DFT results

Within transition-state theory on HSE06-D3(BJ)//r2SCAN+rVV10 (no better than guessing on published processes), the initial uptake of BCl3 with no inhibitor on adsorbate-free Si(100) with dimers buckled in a p(2×2) pattern relative to a-HfO₂ (OH coverage 6.7 nm⁻²) (10 Pa precursor partial pressure) (remark: r2SCAN+rVV10 missed its lab check on sticking probabilities; first steps on ideal surfaces, not a film's selectivity; one patch of a glass that a learned potential made; this approach missed its lab check on selectivity; uptake on HfO2 may be too high; uptake on bare Si may be too high) is found to have a log10 S at 400 °C (S being the uptake rate on bare Si divided by that on HfO₂) of 0.0 and a log10 S at 500 °C (S being the uptake rate on bare Si divided by that on HfO₂) of -0.9.